Simulation summary

Calculations on Ni3B2 in C2/c, #15 with r²SCAN yield a cell volume per atom of 8.7 Å³/atom.
With a learned potential, on a structure that the potential relaxed and DFT didn't, we obtain for TiNa2N2 in P-3m1, #164 a volume of the MLFF-optimized structure without DFT optimization of 14.83 Å³/atom, a ΔE_f with both energy and relaxation from an ML potential instead of DFT of -0.584 eV per atom and an energy relative to competing phases from a machine-learning potential, on a geometry optimized with the potential but not with DFT of 179 meV atom⁻¹.